[r2SCAN] BiSc₂Se [No. 160]: colour CIELAB (L*) = 73, colour CIELAB (a*) = 0.00, colour CIELAB (b*) = 4, colour CIELAB (C*) = 4